We ran MS2 on SiW in P4/nmm, No. 129 (remark: doubtful: it includes the strain energy of another functional's geometry) and found that its formation energy is -0.15 eV per atom.
When CoTa₆W₅ in Immm, No. 71 is calculated with HSE, the formation energy is -0.05 eV per atom.
When La4RuCu2Au in Pmm2 is calculated with vdW-DF-cx (remark: doubtful: it includes the strain energy of another functional's geometry), the formation energy is -0.27 eV per atom.
When AgLaSSrTe₂ in Cmcm, No. 63 is calculated with GGA-PBEsol, the formation energy is -1.41 eV per atom.